r2SCAN ΔSCF on r2SCAN+rVV10 geometries run on hydroxylated α-cristobalite SiO2(101) (single silanols, 4.9 OH/nm²), Si atom (in C4H12N2Si; bonded to 2 N, and to O of the surface) of the adsorbed product of the step O-SiH(NMe2)2* + H → O-Si(NMe2)2* + H2 (earlier: SiH(NMe2)3 binds at O-H and loses NMe2 as HNMe2), areal coverage of 0.61 per square nanometer (remark: not checked against measurements; the product may have lower forms) finished: core-level Si 2p3/2 binding-energy shift (relative to Si bonded to H and 3 N in gaseous SiH(NMe2)3) = 0.77 eV, initial-state part of the Si 2p3/2 shift (relative to Si bonded to H and 3 N in gaseous SiH(NMe2)3) = 1.60 eV, final-state (screening) part of the Si 2p3/2 shift (relative to Si bonded to H and 3 N in gaseous SiH(NMe2)3) = -0.83 eV
LAK on r2SCAN geometries run on reduced-density amorphous InGaZnO4 (ρ = 5.53 g cm⁻³), Ga atom (bonded to 4 O; 2.93 Å from the defect) at interstitial H (charge +1; as a hydroxyl; nearest metals Ga at 2.3 Å, Zn at 2.6 Å, Zn at 2.7 Å, Ga at 2.9 Å and In at 3.1 Å) (remark: such values missed their lab check; a learned potential made the glass; the sign means little, as η is near 1) finished: C_Q (e²qQ/h) of ⁷¹Ga = -10.8 MHz
transition-state theory on r2SCAN+rVV10 run on isolated Pd adatom on one pseudomorphic Pd layer grown on Ru(0001) (remark: not checked against measurements; the added element's arrangement is assumed) finished: hop frequency per pathway in the easiest direction at 25 °C = 5e+10 s⁻¹